| Crystal | Symmetry | Case | Method | Remark | Result |
|---|---|---|---|---|---|
| a-HfO₂/1L-WSe₂ heterostructure | - | interstitial H (charge +1; 1.7 Å into the amorphous HfO2 from the interface; nearest its centre are H at 0.0 Å, O at 1.0 Å and O at 2.0 Å) in a stack | PBEsol on HSE06+D3(BJ) geometries | atoms' shifts narrowly missed their lab check; one small model of the interface; includes a wider rearrangement of the stack | O 1s ΔBE due to the defect (initial state, single atom, r = 1.0 Å from the defect centre) 1.09 eV; O 1s ΔBE due to the defect (initial state, single atom, r = 2.0 Å from the defect centre) 0.31 eV; Hf 4f ΔBE due to the defect (initial state, single atom, r = 2.5 Å from the defect centre) 0.29 eV; Hf 4f ΔBE due to the defect (initial state, single atom, r = 2.6 Å from the defect centre) 0.04 eV; O 1s ΔBE due to the defect (initial state, single atom, r = 2.7 Å from the defect centre) 0.19 eV; Hf 4f ΔBE due to the defect (initial state, single atom, r = 2.7 Å from the defect centre) 0.09 eV |
| reaction RuOF₄* + H* → RuOF₃* + HF* on Ru(0001) precovered with 11.8 H per nm² | - | supercell area of 1.02 nm² | r2SCAN+rVV10//rev-vdW-DF2 | the same calculation in rev-vdW-DF2 missed its lab check on clean surfaces' barriers; the barrier may be too low, as DFT didn't follow the whole path; DFT didn't follow the whole path | E_TS − E_IS, with the reactants adsorbed separately as the initial state 1.09 eV |
| bare (110) surface of RuAl | - | ordered monolayer of the carboxylic acid C5H10O2 (R-COOH → RCOO* + ½ H2, R = butyl), coverage 3.19 molecules nm⁻², 2 per surface cell | rev-vdW-DF2 | r2SCAN+rVV10's magnetism here may be an artefact | n(gauche) for the tail bonds 0 per cell; average number of molecule–surface bonds 2 per molecule; average O(molecule)–Al(surface) bond distance 1.90 Å; average O(molecule)–Ru(surface) bond distance 2.13 Å |
| InAl3P4 | P-43m | interstitial Li, an ordered alloy, with the pure elements as reservoirs | r2SCAN with HSE06 band edges | a lower state may be missing; not checked against measurements | formation energy for E_F in the middle of the band gap -0.56 eV; equilibrium charge state for a mid-gap Fermi level 1 e |
| amorphous ternary oxide containing gallium and zinc in a mole ratio of 2 to 1 | - | O atom (bonded to 2 Ga and 1 Zn at 1.84 to 2.02 Å), no defects, quench #6 | r2SCAN with semicore states | such values missed their lab check; a learned potential made the glass | ¹⁷O NMR quadrupolar coupling parameter C_Q 4.99 MHz |
| a-In-Ga-Zn-O (In:Ga:Zn = 5:1:6) containing an O_i defect | - | site adopting a peroxide structure at charge 0, where one O sits 1.97 and 1.99 Å from two Zn and the other 2.15 and 2.24 Å from two In, electron chemical potential at the CBM, energies relative to ½O₂ | HSE06 (relaxed in HSE06) | a learned potential made the glass; not checked against measurements, and a related check on crystals missed; one site in one model; a lower form of another sort isn't counted | formation energy at charge -1 0.95 eV |
| Pb₂ZrTiO₆ | R3m, no. 160 | substitutional Fe on the Zr site | hybrid DFT (HSE06) | less sure for a partly filled d or f shell; the host's gap is unsure; this method missed its lab check | E(−/+) - E_VBM 0.44 eV; E_CBM - E(−/+) 3.48 eV; E(2−/−) - E_VBM 2.44 eV; E_CBM - E(2−/−) 1.48 eV |
| the gas-phase ligand exchange W((CH3)3CN)2(N(CH3)2)2 + Si2H6 → WH((CH3)3CN)2(N(CH3)2) + CH3N(CH3)SiH2SiH3 | - | - | r2SCAN-D4//ωB97X-D3(BJ) | not checked against measurements | enthalpy change of the reaction at 298 K 30.1 kJ/mol |